- iridium (Ir) (space group Fm3̄m), cleavage along a (111) plane doped with Mg at Ir sites, Mg coverage 3.91 atoms nm⁻² or 1 per 4 primitive 1×1 cells, no net cell charge, cleavage through a 2.22 Å interlayer gap: r²SCAN (remark: this method missed its lab check) segregation energy per Mg atom from the bulk to the relaxed fracture surface (negative for an embrittler) -0.27 eV, relative change in relaxed W_sep vs. the pure crystal -3.4 %